Simulation summary

With r2SCAN+rVV10 on rescaled r2SCAN geometries, we obtain for the H(i) defect in CoSi2 (Fm-3m, No. 225) (another low site, H next to 2 Si and 2 Co, 1.33 Å from the nearest ideal Si site) (remark: not checked against measurements) a relative energy (above r2SCAN's most stable site, which has H next to 1 Co; without zero-point energy) of 0.18 eV. With TASK on r2SCAN geometries, we obtain for the F-43m phase of GaSb with Cd-for-Ga substitution at 6.25% of the Ga positions (doping level 1.1×10²¹ cm⁻³) (periodic array of neutral dopants, at the undoped r2SCAN+rVV10 lattice, no spin-orbit coupling) (remark: not checked against measurements) an energy of the conduction valley at L relative to the band edge (undoped host) of 0.225 eV, a change on doping in the energy of the conduction valley at L relative to the band edge of -0.022 eV, an energy of the conduction valley at 0.81 of the way from Γ to X relative to the band edge (undoped host) of 0.683 eV and a change on doping in the energy of the conduction valley at 0.81 of the way from Γ to X relative to the band edge of -0.032 eV. With HSE06 on r2SCAN geometries, we obtain for a Zn atom (neighbours O at 1.94, 1.98 and 2.01 Å; H at 1.71 Å; nearest metal Zn at 3.01 Å; 1.71 Å from the defect) at an O vacancy holding two H (charge +2; as one H on metal and a hydroxyl; the missing O was bonded to 4 Zn; nearest metals Zn at 1.9 Å, Zn at 1.9 Å, Zn at 2.0 Å, Zn at 2.0 Å and Ga at 3.6 Å) in amorphous oxide with a metal composition of In:Ga:Zn = 5:1:6 (remark: such values missed their lab check; a learned potential made the glass) a quadrupole coupling C_Q of ⁶⁷Zn of -13.1 MHz and a field-gradient asymmetry η of 0.14. With PBEsol ΔSCF on r2SCAN+rVV10 geometries, we obtain for a C atom (bonded to H, 2 C and Zr; one of 5 alike) of intact adsorbed ZrCp(NMe2)3 on bare NiSi (010) substrate (Pnma axes, b < a, c) (coverage 0.44 per nm²) (remark: not checked against measurements; the thin slab distorts; the surface is metastable, as it has a lower form; partly dissociated, with a bond stretched by over 18%; a charge-transfer final state, so the main line may lie higher) a core-level C 1s binding-energy shift (relative to C bonded to H, 2 C and Zr in gaseous ZrCp(NMe2)3, after adding the adsorbate-free surface's work function) of -0.26 eV. Calculations on the band of the antisymmetric C-H stretch of CH3 bonded to N (the lower in wavenumber of 2 such; one mode per cell) at the reacting site after the step Hf(NEtMe)4 → Hf(NEtMe)3* + NEtMe* on Ge(100)-p(2×2) (clean, buckled dimers) (1.3 nm² cell) with r2SCAN+rVV10 (remark: the product may have lower forms) yield a mean length of the stretching bonds of 1.101 Å, a Cartesian force constant between the bond's two atoms (along the bond) of 27.4 eV/Å² and a share of the named motion in the band of 78 %. Calculations on cleavage along the (111) plane of BeTe (F-43m, No. 216) (cut between atomic planes 2.45 Å apart, with Be outermost on one side and Te on the other) with DFT-r2SCAN yield a traction (at a rigid opening of 0.15 Å) of 6.97 GPa, a traction (at a rigid opening of 0.3 Å) of 10.7 GPa, a traction (at a rigid opening of 0.45 Å) of 12.5 GPa, a traction (at a rigid opening of 0.6 Å) of 13.1 GPa, a traction (at a rigid opening of 0.66 Å) of 13.2 GPa and a traction (at a rigid opening of 0.8 Å) of 13.0 GPa. Calculations on the Sn(C)-O(C) associate in cubic diamond (C) (in its lowest form at each charge) with DFT-r2SCAN yield a transition level above valence band (0/-1) of 2.80 eV, a pressure coefficient of the transition level's height above the valence band (0/-1) of 9 meV/GPa and a pressure coefficient of the transition level's depth below the conduction band (0/-1) of -4 meV/GPa. With LAK on r2SCAN geometries, we obtain for an O atom (bonded to 1 Ga and 2 Zn; to 2 Ga and 2 Zn without the defect; 3.68 Å from the defect) at interstitial H (charge +1; as a hydroxyl; nearest metals Zn at 2.3 Å, Ga at 2.4 Å, Ga at 2.9 Å, Zn at 3.0 Å and Ga at 3.1 Å) in amorphous GaZnO_x (Ga/Zn = 2/1) (remark: such values missed their lab check; a learned potential made the glass; includes a lasting rearrangement of the glass) a quadrupole coupling C_Q of ¹⁷O of -3.42 MHz. With DFT-r2SCAN, we obtain for the F(O)-Be(Ga) associate in β-Ga2O3 (charge +1, at a 4-fold site of Ga and a 3-fold site of O, C1 symmetry, atom: the defect's F, with 1 Be, 2 Ga and 1 O as neighbours) (remark: a nearby empty level may soften the modes too much) a single-atom (Einstein) wavenumber (stiffest axis, with all other atoms held) of 272 cm-1, a single-atom (Einstein) wavenumber (middle axis, with all other atoms held) of 254 cm-1 and a single-atom (Einstein) wavenumber (softest axis, with all other atoms held) of 246 cm-1. With r2SCAN+rVV10 on r2SCAN geometries, we obtain for an Co atom dissolved interstitially in amorphous SrTiO3 (charge 0, mean over cells) (remark: not checked against measurements; a learned potential made the glass; charge or spin leaves the guest in some cells) a barrier to migrate 10 Å from its lowest site of 1.62 eV. With r2SCAN ΔSCF, we obtain for an O atom (of a hydroxyl; neighbours Zn at 2.06 Å (which has 4 O), Zn at 2.14 Å (5 O), Ga at 2.15 Å (5 O); H at 0.970 Å; 0.97 Å from the defect) at interstitial H (charge +1; as a hydroxyl; nearest metals Zn at 2.5 Å, Zn at 2.5 Å, Ga at 2.7 Å, Zn at 2.9 Å and Zn at 3.3 Å) in amorphous GaZnO_x (Ga/Zn = 1/5) (remark: a learned potential made the glass; without the cell's charged background, about 0.2 eV higher per unit of positive charge) a core-level O 1s binding-energy shift (relative to its element's mean in the defect-free film) of 2.24 eV. Calculations on the reaction SiF2CH3* → CH3* + SiF2* on Si/Ti-terminated C54-TiSi2(131) (axes a < b < c) with optB88-vdW//rev-vdW-DF2 (remark: not checked against measurements) yield a reaction energy (each species adsorbed separately) of 0.25 eV. With DFT-PBEsol, we obtain for Zn impurity in the Σ27 (115)/[1-10] symmetrical tilt grain boundary of fcc Cu (one solute atom per 1.00 nm²) (remark: the same calculation in r2SCAN missed its lab check) a segregation energy from a substitutional site in bulk Cu (negative if bound) (most stable site) of -0.11 eV. With RPBE ΔSCF on r2SCAN+rVV10 geometries, we obtain for a surface Ta atom (bonded to H and 10 Ta; level with the adsorbate-free surface's top heavy atom; one of 2 alike) beside the adsorbed product of the step N2H4 → NHNH2* + H* (N2H4 dissociates at a bond to H) on bare Ta(110) (coverage 0.81 per nm²) (remark: the product may have lower forms) a core-level Ta 4f7/2 binding energy (from the Fermi level, calibrated to one measured line) of 21.98 eV and a core-level Ta 4f7/2 binding-energy shift (relative to the substrate's own line) of 0.42 eV. With DFT-r2SCAN, we obtain for cation-deficient rocksalt Zn0.67Mg0.33O with 4.17% Al and 2.08% compensating vacancies on the cation sublattice (stress-free, one quasi-random Zn29Mg16Al2O48 cell) (remark: the same calculation in r2SCAN+rVV10 missed its lab check) an energy relative to the wurtzite phase of 36.5 meV per formula unit. With RPBE//rev-vdW-DF2, we obtain for CH3CH(a) → CH3C(a) + H(a) on HfN(100)-Hf/N an activation barrier from the adsorbed reactant of 1.62 eV. Calculations on polar orthorhombic (Pca21) ZrO2 ((101) film at +1% biaxial strain, uniform polarization reversal with the polar and spacer layers swapping roles) with DFT-PBEsol (remark: not checked against measurements; another path to the same state is lower) yield a switching barrier of 85.0 meV per formula unit. With DFT-r2SCAN, we obtain for an O atom (bonded to 1 Ga and 3 Zn; 3.62 Å from the defect) at interstitial H (charge -1; as a hydroxyl; nearest metals Ga at 2.5 Å, Zn at 2.6 Å, Zn at 2.8 Å, Zn at 2.8 Å and Ga at 3.1 Å) in amorphous Ga-Zn oxide (Ga:Zn = 1:1) (remark: such values missed their lab check; a learned potential made the glass; metals trap two of the electrons; includes a lasting rearrangement of the glass) a quadrupole coupling C_Q of ¹⁷O of 2.92 MHz and a field-gradient asymmetry η of 0.61. Calculations on the Zn(Al)-Ge(Al) associate in AlN (charge -1, spin 1/2, about C1 symmetry, nucleus: N with 3 Al at 1.87 to 1.89 Å and 1 Ge at 1.99 Å, 1.99 Å from the atom with the most spin) with r2SCAN on HSE06 geometries (remark: this charge is never the stable one; in a test radical the isotropic part was over 25% off the all-electron value) yield an isotropic ¹⁴N hyperfine coupling a of 79.4 MHz and an axial ¹⁴N hyperfine coupling b (A∥ = a + 2b) of 6.64 MHz. Calculations on the band of the O-H stretch of hydrogen-bonded OH bonded to two Al (the lower in wavenumber of 2 such; one mode per cell) at the reacting site after the step O-SiMe3* + AlMe3 → O-AlMe2* + SiMe4 (earlier: SiMe3(NMe2) binds at O-H and loses NMe2 as HNMe2) on α-Al2O3(0001) (hydroxylated, bridging OH: 15.3 nm⁻²) (1.4 nm² cell) with r2SCAN+rVV10 (remark: such values missed their lab check in r2SCAN+rVV10; the product may have lower forms) yield a harmonic wavenumber of 3610 cm-1 and a harmonic wavenumber with D in place of H of 2629 cm-1. With rev-vdW-DF2, we obtain for Ru(C2H5)Cl3(a) → RuCl3(a) + C2H5(a), RuAl(110), Al/Ru termination (remark: this method missed its lab check; further bonds break past the saddle) an activation barrier from the adsorbed reactant of 0.61 eV. Calculations on the etch step (*O)Si(OH)3 + H2O(g) + H2O(g) → *OH + H2O(g) + Si(OH)4(g) (H2O breaking the last Si-O back bond, with a second H2O as the proton's relay; once the site has reacted with 2 H2O) on α-quartz SiO2(10-10) with 7.6 vicinal silanols per nm² (1.31 nm² cell) with r2SCAN+rVV10 yield a zero-point correction to the co-adsorption energy of both molecules before reaction of 0.23 eV. Calculations on an N atom (bonded to H and 2 C, and to Ir of the surface) of intact adsorbed HNEtMe on Ir(111), with a quarter layer of O in fcc hollows (2×2) (coverage 0.98 per nm²) with PBEsol ΔSCF on r2SCAN+rVV10 geometries (remark: its lab check passed, but had no case like this) yield a core-level N 1s binding energy (from the Fermi level, calibrated to one measured line) of 399.77 eV. Calculations on a shorted capacitor of wurtzite Al0.67Sc0.33N (0001) on Mo(110) and under Ru(0001) (8 cation planes thick, ordered alloy with zigzag chains of the rarer cation, bcc Mo and hcp Ru strained to fit the film, abrupt single-domain model) with TASK on r2SCAN+rVV10 geometries (remark: not checked against measurements; such voltages were far off in lab checks, mostly with the wrong sign) yield a built-in voltage (top electron barrier minus bottom, at zero displacement field) of 0.42 V.